Relaxed structures from a DFT study of interstitial H at the As core of the Lomer edge dislocation in GaAs (F-43m)

They can include metastable forms and reference structures, such as a clean host or a free molecule. Learned potentials proposed many of the starting structures, and made any amorphous part.

The defect in the dipole's cell (As280Ga280H, charge +1), relaxed in r2SCAN:
561
Lattice="19.9079 -20.1493 -2.0116 19.9108 20.1493 1.9971 0 0 16.0337" pbc="T T T"
Ga 19.96 -17.993 -0.003
As 22.056 -16.561 -0.014
As 18.117 -16.461 -0.023
Ga 24.442 -12.29 -0.014
Ga 20.459 -12.241 -0.015
Ga 16.557 -12.139 -0.009
Ga 12.638 -11.972 -0.006
As 26.517 -10.894 -0.013
As 22.469 -10.809 -0.014
As 10.618 -10.665 -0.004
As 14.645 -10.67 -0.01
As 18.542 -10.749 -0.012
Ga 8.619 -6.67 0
Ga 12.605 -6.671 -0.009
Ga 16.514 -6.561 -0.01
Ga 20.386 -6.476 -0.011
Ga 24.39 -6.472 -0.012
Ga 28.457 -6.416 -0.03
Ga 32.575 -6.397 -0.019
As 10.614 -5.365 -0.004
As 6.711 -5.223 -0.001
As 14.515 -5.223 -0.007
As 18.37 -5.035 -0.009
As 22.331 -5.026 -0.009
As 26.363 -4.983 -0.011
As 34.679 -4.978 -0.007
As 30.496 -4.923 -0.047
Ga 9.392 -1.245 -0.006
Ga 11.827 -1.246 -0.001
Ga 5.538 -0.824 -0.002
Ga 15.682 -0.824 -0.005
Ga 1.518 -0.738 0.002
Ga 19.703 -0.742 -0.006
Ga 23.744 -0.698 -0.006
Ga 37.287 -0.691 -0.004
Ga 27.828 -0.625 -0.007
Ga 33.221 -0.618 -0.006
Ga 30.515 -3.427 1.932
As 32.742 -2.123 1.906
As 19.559 -19.39 1.994
Ga 18.322 -15.07 1.993
Ga 22.271 -15.139 1.991
As 20.352 -13.653 1.991
As 24.358 -13.742 1.99
As 16.481 -13.513 1.994
Ga 18.548 -9.359 1.993
Ga 22.472 -9.366 1.992
Ga 26.508 -9.404 1.993
Ga 10.615 -9.325 2
Ga 14.64 -9.327 1.994
As 8.603 -8.011 2.004
As 12.629 -8.012 1.996
As 16.591 -7.929 1.994
As 20.485 -7.898 1.994
As 24.476 -7.93 1.993
As 28.51 -7.89 1.992
Ga 10.608 -4.035 2
Ga 6.827 -3.862 2.005
Ga 14.392 -3.863 1.995
Ga 18.173 -3.625 1.996
Ga 22.146 -3.595 1.996
Ga 26.234 -3.518 1.992
Ga 34.81 -3.514 2.003
As 8.782 -2.52 1.996
As 12.44 -2.522 2.005
As 5.102 -2.215 2.002
As 16.12 -2.214 1.999
As 20.059 -2.146 1.998
As 24.069 -2.115 1.998
As 36.96 -2.091 2.012
As 28.237 -2.044 1.977
Ga 8.19 1.902 1.997
Ga 13.041 1.901 2.003
Ga 4.062 2.098 2
Ga 17.18 2.093 2.001
Ga 21.2 2.145 2
Ga 25.143 2.202 2.012
Ga 28.795 2.706 1.992
Ga 32.302 2.659 1.993
As 10.619 3.096 2
As 6.249 3.459 1.996
As 14.992 3.453 2.004
As 19.102 3.578 2.003
As 23.078 3.638 2.001
As 26.769 3.949 1.991
As 34.314 3.936 1.985
As 30.561 4.268 1.997
Ga 8.605 7.71 1.999
Ga 12.633 7.71 2
Ga 16.703 7.856 2.002
Ga 20.693 7.896 2.002
Ga 24.588 8.013 1.999
Ga 28.513 8.173 1.996
As 10.618 9.23 2
As 14.628 9.255 2.001
As 18.681 9.331 2.002
As 22.601 9.399 2
As 26.504 9.475 1.999
Ga 24.622 13.588 2
Ga 16.747 13.68 2
Ga 20.747 13.679 2.002
As 18.802 15.131 2.004
As 22.766 15.113 1.998
Ga 36.006 2.239 2.067
Ga 19.961 -17.992 3.991
As 22.057 -16.56 3.996
As 18.118 -16.461 4.008
Ga 24.443 -12.289 3.996
Ga 20.459 -12.24 3.999
Ga 16.558 -12.139 3.997
Ga 12.638 -11.972 4.001
As 26.517 -10.893 3.997
As 22.469 -10.808 3.997
As 10.618 -10.665 4.004
As 14.645 -10.67 3.999
As 18.543 -10.749 3.998
Ga 8.619 -6.67 4.008
Ga 12.605 -6.671 3.999
Ga 16.515 -6.561 3.998
Ga 20.387 -6.476 3.998
Ga 24.396 -6.468 3.998
Ga 28.479 -6.388 3.997
Ga 32.557 -6.386 3.997
As 10.614 -5.365 4.004
As 6.711 -5.223 4.007
As 14.515 -5.223 4.001
As 18.371 -5.035 4
As 22.332 -5.026 3.999
As 26.368 -4.975 3.998
As 34.671 -4.982 3.996
As 30.512 -4.869 3.997
H 30.497 -1.535 3.997
Ga 9.395 -1.245 4.003
Ga 11.829 -1.247 4.007
Ga 32.026 -1.098 3.996
Ga 5.546 -0.823 4.005
Ga 15.683 -0.824 4.003
Ga 1.532 -0.73 4.006
Ga 19.705 -0.741 4.002
Ga 23.757 -0.689 4
Ga 27.932 -0.633 3.998
Ga 37.251 -0.599 3.993
As 7.746 0.52 4
As 13.486 0.516 4.009
As 3.677 0.697 4.003
As 17.563 0.69 4.005
As 21.6 0.746 4.003
As 25.66 0.811 4.001
As 35.389 0.908 3.992
As 31.793 1.32 3.996
As 29.295 1.401 3.997
Ga 10.62 4.627 4.004
Ga 6.413 4.905 4.002
Ga 14.827 4.9 4.007
Ga 18.882 5.002 4.006
Ga 22.851 5.053 4.004
Ga 26.681 5.313 4
Ga 34.376 5.302 3.994
Ga 30.54 5.575 3.997
As 8.588 6.205 4.004
As 12.652 6.203 4.005
As 16.793 6.4 4.007
As 20.813 6.473 4.006
As 24.665 6.638 4.003
As 28.527 6.838 3.999
As 32.544 6.847 3.995
Ga 10.616 10.738 4.003
Ga 14.634 10.749 4.005
Ga 18.672 10.779 4.006
Ga 22.592 10.792 4.005
Ga 26.502 10.821 4.003
As 16.666 12.217 4.005
As 24.551 12.219 4.003
As 12.626 12.262 4.004
As 20.654 12.251 4.004
Ga 22.956 16.527 4.002
Ga 18.973 16.572 4.009
As 21.073 18.008 4.003
Ga 36.005 2.239 5.917
As 19.536 -19.396 5.994
Ga 18.315 -15.073 6.011
Ga 22.267 -15.142 6.001
As 20.347 -13.656 6.007
As 24.355 -13.743 6
As 16.483 -13.508 6.005
Ga 18.547 -9.358 6.002
Ga 22.472 -9.366 6.002
Ga 26.508 -9.403 6.001
Ga 10.615 -9.324 6.008
Ga 14.64 -9.326 6.002
As 8.602 -8.011 6.012
As 12.629 -8.011 6.004
As 16.591 -7.928 6.003
As 20.485 -7.898 6.003
As 24.476 -7.93 6.002
As 28.51 -7.89 6.002
Ga 10.607 -4.035 6.008
Ga 6.827 -3.862 6.013
Ga 14.392 -3.863 6.004
Ga 18.173 -3.625 6.003
Ga 22.146 -3.594 6.002
Ga 26.234 -3.517 6.004
Ga 34.81 -3.515 5.989
As 8.782 -2.52 6.004
As 12.439 -2.522 6.014
As 5.102 -2.215 6.008
As 16.12 -2.214 6.008
As 20.059 -2.146 6.005
As 24.069 -2.115 6.002
As 36.96 -2.091 5.975
As 28.237 -2.043 6.02
Ga 8.19 1.903 6.006
Ga 13.041 1.901 6.011
Ga 4.062 2.098 6.008
Ga 17.179 2.093 6.008
Ga 21.2 2.145 6.005
Ga 25.143 2.202 5.991
Ga 28.795 2.706 6.002
Ga 32.302 2.659 6
As 10.619 3.097 6.009
As 6.249 3.46 6.005
As 14.991 3.453 6.012
As 19.102 3.578 6.011
As 23.078 3.638 6.007
As 26.769 3.948 6.008
As 34.314 3.936 6.003
As 30.562 4.268 5.996
Ga 8.606 7.711 6.008
Ga 12.632 7.711 6.009
Ga 16.703 7.857 6.011
Ga 20.693 7.896 6.01
Ga 24.588 8.013 6.007
Ga 28.513 8.173 6.001
As 10.618 9.233 6.009
As 14.627 9.256 6.009
As 18.68 9.331 6.01
As 22.601 9.399 6.009
As 26.504 9.475 6.006
Ga 24.621 13.588 6.008
Ga 16.744 13.683 6.008
Ga 20.747 13.677 6.008
As 18.801 15.128 6.006
As 22.765 15.113 6.006
Ga 30.515 -3.428 6.062
As 32.742 -2.124 6.086
Ga 19.938 -18.004 8.001
As 22.037 -16.568 8.002
As 18.066 -16.504 8.002
Ga 24.44 -12.291 8.005
Ga 20.457 -12.243 8.01
Ga 16.555 -12.135 8.007
Ga 12.636 -11.97 8.011
As 26.515 -10.895 8.006
As 22.467 -10.81 8.007
As 10.617 -10.664 8.013
As 14.643 -10.668 8.008
As 18.542 -10.748 8.007
Ga 8.618 -6.67 8.017
Ga 12.604 -6.67 8.007
Ga 16.514 -6.56 8.006
Ga 20.385 -6.475 8.006
Ga 24.391 -6.47 8.007
Ga 28.458 -6.416 8.024
Ga 32.575 -6.397 8.013
As 10.613 -5.365 8.013
As 6.711 -5.223 8.016
As 14.514 -5.223 8.01
As 18.37 -5.034 8.008
As 22.331 -5.026 8.007
As 26.364 -4.982 8.007
As 34.679 -4.978 8
As 30.496 -4.923 8.041
Ga 9.392 -1.245 8.011
Ga 11.827 -1.247 8.015
Ga 5.538 -0.824 8.013
Ga 15.682 -0.824 8.011
Ga 1.518 -0.738 8.011
Ga 19.703 -0.742 8.009
Ga 23.744 -0.698 8.007
Ga 37.287 -0.691 7.991
Ga 27.828 -0.625 8.004
Ga 33.221 -0.618 7.997
As 7.741 0.519 8.008
As 13.485 0.516 8.017
As 3.665 0.694 8.01
As 17.563 0.69 8.013
As 21.597 0.746 8.01
As 25.632 0.824 8.007
As 35.423 0.854 7.957
As 31.768 1.349 8.008
As 29.281 1.352 8
Ga 10.619 4.627 8.013
Ga 6.41 4.904 8.011
Ga 14.826 4.9 8.015
Ga 18.881 5.002 8.014
Ga 22.852 5.052 8.011
Ga 26.678 5.315 8.011
Ga 34.379 5.31 7.996
Ga 30.541 5.575 7.996
As 8.587 6.204 8.013
As 12.652 6.203 8.014
As 16.792 6.4 8.016
As 20.813 6.473 8.014
As 24.663 6.64 8.013
As 28.527 6.838 8.004
As 32.543 6.849 8.005
Ga 10.616 10.738 8.015
Ga 14.634 10.749 8.013
Ga 18.671 10.779 8.014
Ga 22.592 10.792 8.013
Ga 26.502 10.821 8.01
As 16.666 12.217 8.012
As 24.551 12.219 8.011
As 12.626 12.262 8.014
As 20.654 12.251 8.011
Ga 22.956 16.527 8.01
Ga 18.973 16.573 8.003
As 21.073 18.007 8.004
As 19.538 -19.399 10.011
Ga 18.291 -15.098 10.009
Ga 22.257 -15.148 10.007
As 20.329 -13.672 10.008
As 24.346 -13.749 10.005
As 16.479 -13.51 10.011
Ga 18.546 -9.356 10.01
Ga 22.471 -9.365 10.009
Ga 26.502 -9.413 10.015
Ga 10.614 -9.323 10.016
Ga 14.639 -9.324 10.011
As 8.602 -8.011 10.021
As 12.628 -8.01 10.013
As 16.59 -7.926 10.011
As 20.485 -7.897 10.01
As 24.476 -7.931 10.01
As 28.505 -7.905 10.021
Ga 10.608 -4.035 10.017
Ga 6.828 -3.862 10.022
Ga 14.392 -3.862 10.012
Ga 18.174 -3.625 10.012
Ga 22.147 -3.596 10.011
Ga 26.236 -3.525 10.009
Ga 34.819 -3.525 10.006
Ga 30.529 -3.381 10.008
As 8.782 -2.52 10.013
As 12.439 -2.521 10.022
As 5.103 -2.215 10.017
As 16.12 -2.214 10.016
As 20.061 -2.146 10.014
As 24.072 -2.116 10.012
As 36.974 -2.11 10.002
As 28.233 -2.025 10.011
As 32.823 -2.023 10.006
Ga 8.182 1.901 10.014
Ga 13.04 1.901 10.02
Ga 4.048 2.094 10.015
Ga 17.179 2.092 10.017
Ga 21.198 2.144 10.014
Ga 25.137 2.206 10.012
Ga 35.913 2.199 9.985
Ga 28.796 2.685 10.007
Ga 32.264 2.687 10.01
As 10.616 3.095 10.017
As 6.239 3.457 10.013
As 14.991 3.453 10.02
As 19.101 3.578 10.019
As 23.074 3.639 10.017
As 26.773 3.94 10.012
As 34.285 3.943 10.005
As 30.528 4.285 10.008
Ga 8.604 7.709 10.018
Ga 12.633 7.71 10.018
Ga 16.703 7.856 10.019
Ga 20.693 7.896 10.018
Ga 24.587 8.014 10.017
Ga 28.513 8.173 10.008
As 10.618 9.23 10.017
As 14.628 9.255 10.017
As 18.68 9.331 10.018
As 22.6 9.399 10.017
As 26.504 9.475 10.014
Ga 24.622 13.587 10.016
Ga 16.747 13.68 10.017
Ga 20.747 13.679 10.013
As 18.802 15.131 10.008
As 22.766 15.113 10.013
Ga 19.938 -18.004 12.02
As 22.037 -16.568 12.012
As 18.066 -16.504 12.016
Ga 24.436 -12.297 12.01
Ga 20.455 -12.244 12.007
Ga 16.555 -12.135 12.014
Ga 12.636 -11.97 12.017
As 26.51 -10.906 12.012
As 22.465 -10.812 12.009
As 10.617 -10.664 12.02
As 14.643 -10.668 12.014
As 18.541 -10.749 12.012
Ga 8.619 -6.67 12.026
Ga 12.605 -6.67 12.017
Ga 16.515 -6.56 12.015
Ga 20.387 -6.476 12.015
Ga 24.393 -6.472 12.014
Ga 28.473 -6.393 12.014
Ga 32.58 -6.391 12.014
As 10.614 -5.365 12.021
As 6.712 -5.223 12.024
As 14.514 -5.223 12.018
As 18.371 -5.034 12.017
As 22.333 -5.026 12.016
As 26.367 -4.978 12.015
As 34.684 -4.979 12.013
As 30.526 -4.868 12.014
Ga 9.392 -1.245 12.019
Ga 11.827 -1.246 12.024
Ga 5.538 -0.824 12.022
Ga 15.682 -0.824 12.02
Ga 1.52 -0.741 12.023
Ga 19.703 -0.743 12.018
Ga 23.744 -0.699 12.017
Ga 37.302 -0.697 12.01
Ga 27.834 -0.624 12.015
Ga 33.229 -0.626 12.012
As 7.739 0.518 12.017
As 13.485 0.517 12.026
As 3.663 0.693 12.02
As 17.563 0.69 12.022
As 21.597 0.746 12.02
As 25.633 0.821 12.018
As 35.418 0.83 12.009
As 31.773 1.348 12.013
As 29.285 1.351 12.014
Ga 10.617 4.625 12.021
Ga 6.405 4.901 12.018
Ga 14.826 4.899 12.024
Ga 18.881 5.001 12.022
Ga 22.85 5.053 12.021
Ga 26.681 5.31 12.017
Ga 34.377 5.309 12.011
Ga 30.529 5.581 12.014
As 8.583 6.2 12.02
As 12.651 6.201 12.021
As 16.793 6.399 12.023
As 20.812 6.473 12.023
As 24.665 6.637 12.02
As 28.519 6.845 12.016
As 32.538 6.845 12.011
Ga 10.618 10.732 12.024
Ga 14.639 10.743 12.024
Ga 18.674 10.778 12.022
Ga 22.592 10.794 12.021
Ga 26.504 10.819 12.02
As 16.669 12.215 12.021
As 24.552 12.218 12.02
As 12.631 12.255 12.026
As 20.653 12.253 12.019
Ga 22.96 16.525 12.018
Ga 18.989 16.558 12.016
As 21.075 18.006 12.014
As 19.536 -19.396 14.027
Ga 18.314 -15.073 14.008
Ga 22.266 -15.143 14.016
As 20.347 -13.657 14.009
As 24.353 -13.746 14.015
As 16.482 -13.508 14.017
Ga 18.547 -9.359 14.017
Ga 22.47 -9.368 14.014
Ga 26.501 -9.413 14.011
Ga 10.615 -9.324 14.025
Ga 14.64 -9.327 14.019
As 8.602 -8.011 14.029
As 12.629 -8.011 14.021
As 16.591 -7.928 14.019
As 20.484 -7.898 14.018
As 24.475 -7.933 14.016
As 28.505 -7.905 14.006
Ga 10.608 -4.035 14.025
Ga 6.828 -3.862 14.03
Ga 14.392 -3.862 14.021
Ga 18.174 -3.625 14.021
Ga 22.147 -3.596 14.021
Ga 26.236 -3.525 14.021
Ga 34.819 -3.525 14.02
Ga 30.529 -3.382 14.02
As 8.782 -2.52 14.021
As 12.439 -2.521 14.031
As 5.103 -2.215 14.026
As 16.12 -2.214 14.025
As 20.061 -2.146 14.023
As 24.072 -2.116 14.022
As 36.974 -2.11 14.019
As 28.233 -2.025 14.02
As 32.823 -2.023 14.019
Ga 8.182 1.901 14.023
Ga 13.04 1.901 14.028
Ga 4.048 2.094 14.026
Ga 17.179 2.092 14.026
Ga 21.198 2.144 14.024
Ga 25.137 2.206 14.024
Ga 35.914 2.2 14.033
Ga 28.796 2.685 14.022
Ga 32.264 2.687 14.016
As 10.616 3.095 14.025
As 6.239 3.457 14.022
As 14.991 3.453 14.029
As 19.101 3.578 14.028
As 23.074 3.639 14.025
As 26.773 3.94 14.02
As 34.285 3.943 14.017
As 30.528 4.285 14.02
Ga 8.604 7.705 14.024
Ga 12.634 7.706 14.026
Ga 16.705 7.854 14.027
Ga 20.694 7.896 14.027
Ga 24.587 8.015 14.023
Ga 28.513 8.173 14.024
As 10.618 9.225 14.025
As 14.63 9.25 14.026
As 18.681 9.33 14.027
As 22.6 9.4 14.025
As 26.504 9.475 14.025
Ga 24.623 13.587 14.024
Ga 16.751 13.677 14.025
Ga 20.751 13.675 14.025
As 18.806 15.127 14.023
As 22.767 15.113 14.022
As 7.741 0.519 16.026
As 13.485 0.517 16.034
As 3.665 0.694 16.031
As 17.563 0.69 16.03
As 21.597 0.746 16.029
As 25.632 0.824 16.03
As 31.768 1.349 16.018
As 29.281 1.352 16.028
Ga 10.619 4.625 16.029
Ga 6.41 4.903 16.026
Ga 14.827 4.899 16.032
Ga 18.882 5.001 16.032
Ga 22.852 5.052 16.031
Ga 26.678 5.315 16.022
Ga 34.379 5.31 16.025
Ga 30.54 5.575 16.031
As 8.586 6.202 16.029
As 12.652 6.201 16.031
As 16.793 6.399 16.033
As 20.813 6.473 16.032
As 24.663 6.64 16.026
As 28.527 6.838 16.028
As 32.543 6.849 16.018
Ga 10.618 10.732 16.027
Ga 14.639 10.743 16.028
Ga 18.674 10.778 16.031
Ga 22.592 10.793 16.03
Ga 26.502 10.821 16.029
As 16.669 12.215 16.03
As 24.551 12.219 16.028
As 12.631 12.255 16.025
As 20.654 12.253 16.03
Ga 22.96 16.525 16.028
Ga 18.989 16.558 16.03
As 21.075 18.006 16.027
As 35.423 0.854 16.061
